[PET-MAD-S 1.6 (machine-learned potential)] SnGe in F-43m, at 6 GPa: enthalpy with the Pmma phase taken as zero = -41.84 meV per atom